DFT results

[r2SCAN+U shifted to the HSE06 gap] Fe3Si2O8 (space group P21/c): theoretical offset of the absorption onset above the band gap = 0.08 eV, threshold energy for direct absorption of 10 per micrometer = 3.00 eV, 589 nm absorption coefficient due to k-conserving transitions = 0.55 per μm, theoretical maximum power conversion efficiency of a 0.5 μm thick solar cell from direct absorption = 9.5 %
[r2SCAN shifted to the HSE06 gap] IrK₅O₆ (space group C2/m): zero-frequency electronic refractive index = 2.45, electronic contribution to the dielectric constant = 6.03, 589 nm refractive index = 2.08, double refraction at long wavelengths = 0.507, birefringence Δn at 589 nm = 0.869, threshold energy for direct absorption of 1 per micrometer = 1.39 eV
[r2SCAN meta-GGA] Ni₄ScGe₂ (space group P4₂/mnm): volume-normalised absorption cross-section of a small spherical particle in water over 400–700 nm = 20 μm²/μm³, volume-normalised absorption cross-section of a small spherical particle in water over 700–1350 nm = 4.9 μm²/μm³
[r2SCAN+U+rVV10] Mn₂Ag₃Br₈ (space group C2/m): net spin moment = 0.69 μ_B/atom
[r2SCAN+U shifted to the HSE06 gap] FeSrSi₄O₁₀ (space group P4/ncc): refractive index at 589 nm (E ⊥ c) = 1.62, index of refraction for c-polarized light (589 nm) = 1.64
[r2SCAN meta-GGA] Au₂AgLa₃ (space group P4/mmm): minimum La–Au interatomic distance = 3.23 Å, minimum La–Ag interatomic distance = 3.32 Å
[r2SCAN meta-GGA] In₃RhMg₃Ge₂ (space group P6̄2m): Vzz(Mg) = -1.05 ×10²¹ V/m², ηQ(Mg) = 0.32, Mg NQCC (absolute value) = 5.05 MHz, highest NQR transition frequency for Mg = 1.49 MHz, Vzz(Rh) = 6.49 ×10²¹ V/m², ηQ(Rh) = 0.00
[r2SCAN+rVV10] Pd₃CoTe₈ (space group C2/m): average volume per atom = 24.0 A^3/atom
[r2SCAN meta-GGA] ReAl6 (space group Cmcm): second-order elastic constant C11 = 270 GPa, second-order elastic constant C12 = 50.1 GPa, second-order elastic constant C13 = 66.2 GPa, second-order elastic constant C22 = 243 GPa, second-order elastic constant C23 = 71.6 GPa, second-order elastic constant C33 = 213 GPa
[r2SCAN+rVV10 shifted to the HSE06 gap] InTe (space group P6̄m2): theoretical offset of the absorption onset above the band gap = 0.26 eV, threshold energy for direct absorption of 10 per micrometer = 2.69 eV, 589 nm absorption coefficient due to k-conserving transitions = 2.5 per μm, theoretical maximum power conversion efficiency of a 0.5 μm thick solar cell from direct absorption = 24.0 %
[r2SCAN meta-GGA] ZrScGe (space group P4/nmm): mean Sc Bader volume = 12.7 Å^3, mean Zr Bader volume = 18.7 Å^3, mean Ge Bader volume = 31.2 Å^3
[r2SCAN meta-GGA] Re₃Tm₂Si₅ (space group P4/mnc): minimum Re–Si interatomic distance = 2.44 Å, minimum Tm–Si interatomic distance = 2.82 Å